Simulation summary

LDA run on WMoSeTe3 (P3m1), neutral W monovacancy, 24-atom supercell, elemental reference states (remark: doubtful: it includes the strain energy of another functional's geometry) finished: E_form = 3.29 eV
PBE run on cubic K2SiF6, neutral K monovacancy, 36-atom supercell, elemental reference states finished: E_form = 6.89 eV
LDA run on Y2HfSiO7 (Cm), neutral Hf self-interstitial, 33-atom supercell, elemental reference states (remark: doubtful: it includes the strain energy of another functional's geometry) finished: E_form = 3.56 eV
PET-OMAD-S (machine-learned potential) run on GaSb (P3m1), neutral Ga vacancy, 36-atom cell, Sb-rich finished: E_form = 1.70 eV
r2SCAN run on CsRbNi2Cl6 (P-6m2), neutral F at an interstitial site, 30-atom supercell, elemental reference states finished: E_form = -0.32 eV
r2SCAN+D4 run on RbAu4In2 (I4/mcm), neutral In vacancy, 28-atom cell, from the pure elements (remark: doubtful: it includes the strain energy of another functional's geometry) finished: E_form = 1.64 eV
LDA run on ordered Si0.5Ge0.25Sn0.25 (P-4m2), neutral Sn-on-Si antisite, biaxially strained by +2.4% in the (001) plane, supercell of 32 atoms, pure-element chemical potentials finished: E_form = -0.07 eV
rev-vdW-DF2 run on TiMoS2Te2 (P3m1), neutral Ti-on-Mo antisite, 24-atom supercell, elemental reference states finished: E_form = -0.96 eV
PBE run on Ga2AlInO6 (R3), neutral H at an interstitial site, 40-atom supercell, elemental reference states (remark: doubtful: it includes the strain energy of another functional's geometry) finished: E_form = 2.21 eV
PBE+D3(BJ) run on In4TeSe2S (P3m1), neutral Se-on-Te antisite (site 2 of 2), 48-atom supercell, elemental reference states finished: E_form = -0.58 eV
PBEsol run on GeSi2C2Sn (I-4m2), neutral Ge vacancy, 54-atom cell, from the pure elements (remark: doubtful) finished: E_form = -0.44 eV
PBE run on rocksalt AgCl (Fm-3m), neutral O at an interstitial site, Cl-rich limit, 32-atom supercell finished: E_form = 1.27 eV
r2SCAN+SOC run on NaCdSb (Pnma), neutral Na monovacancy, 24-atom supercell, elemental reference states (remark: doubtful: it includes the strain energy of another functional's geometry) finished: E_form = 1.46 eV
PET-MAD-S 1.6 (machine-learned potential) run on Cd6ZnS7 (P1), neutral Cd monovacancy (site 4 of 6), 28-atom supercell, elemental reference states finished: E_form = 4.30 eV
PBE run on Al6P5N (P31m), neutral Al monovacancy (site 1 of 3), 36-atom supercell, elemental reference states finished: E_form = 4.56 eV
PBEsol run on GaAlS3 (R3c), neutral S-on-Al antisite, 40-atom supercell, elemental reference states finished: E_form = 4.96 eV
PET-OMat-S (machine-learned potential) run on Cr6CdGe (Pm-3), neutral Ge-on-Cd antisite, 32-atom cell, from the pure elements finished: E_form = -2.62 eV
r2SCAN+D3(BJ) run on InBP2 (R3m), neutral P monovacancy (4-fold site), 28-atom supercell, elemental reference states (remark: doubtful: it includes the strain energy of another functional's geometry) finished: E_form = -0.30 eV
LDA run on ordered W0.5Mo0.5O2 (P-6m2), neutral W monovacancy, 24-atom supercell, elemental reference states (remark: doubtful: it includes the strain energy of another functional's geometry) finished: E_form = 5.90 eV
PBE+D3(BJ) run on AlCu (C2/m), neutral Cu-on-Al antisite, Al-rich limit, 36-atom supercell (remark: doubtful: it includes the strain energy of another functional's geometry) finished: E_form = 0.22 eV
PBEsol run on SnGeSiN4 (Pm), neutral Sn-on-Ge antisite (site 1 of 2), 28-atom supercell, elemental reference states (remark: doubtful: it includes the strain energy of another functional's geometry) finished: E_form = 1.42 eV
PET-OMat-S (machine-learned potential) run on CdZn5S5Se (P3m1), neutral Zn vacancy (site 1 of 5), 36-atom cell, from the pure elements finished: E_form = 3.57 eV
PBE run on WMo3S3Se5 (P3m1), neutral S-on-Se antisite (site 5 of 5), 36-atom supercell, elemental reference states (remark: doubtful: it includes the strain energy of another functional's geometry) finished: E_form = -0.55 eV
PBEsol run on Ge3Si11 (R3m), neutral Si monovacancy (site 5 of 11), Si-rich limit, 42-atom supercell finished: E_form = 3.06 eV
vdW-DF-C09 run on M'-YTaO4 (P2/c), neutral Ta monovacancy, 24-atom supercell, elemental reference states (remark: doubtful: it includes the strain energy of another functional's geometry) finished: E_form = 17.63 eV
r2SCAN run on Mg6ZnO7 (C2/m), neutral Mg monovacancy (site 2 of 3), 42-atom supercell, elemental reference states (remark: doubtful: it includes the strain energy of another functional's geometry) finished: E_form = 8.71 eV
r2SCAN+rVV10 run on PtCuAl4 (P4/mmm), neutral Pt-on-Cu antisite, 24-atom supercell, elemental reference states (remark: doubtful: it includes the strain energy of another functional's geometry) finished: E_form = -2.30 eV
PBE run on HgZnSSe (P3m1), neutral S monovacancy (site 2 of 4), 48-atom supercell, elemental reference states (remark: doubtful) finished: E_form = 1.10 eV
PBE run on HfZr2TiN4 (P4/mmm), neutral Zr monovacancy, 32-atom supercell, elemental reference states finished: E_form = 3.15 eV
r2SCAN+D3(BJ) run on ordered GaSe0.75S0.25 (P3m1), neutral H at an interstitial site, 32-atom supercell, elemental reference states (remark: doubtful: it includes the strain energy of another functional's geometry) finished: E_form = 1.67 eV
PBE+D3(BJ) run on BSb (F-43m), neutral Cu at an interstitial site, B-rich limit, 32-atom supercell (remark: doubtful: it includes the strain energy of another functional's geometry) finished: E_form = 3.06 eV
PET-OMat-S+D3(BJ) (machine-learned potential) run on ordered GaSe0.875S0.125 (P3m1), neutral H at an interstitial site, 48-atom supercell, elemental reference states finished: E_form = 0.84 eV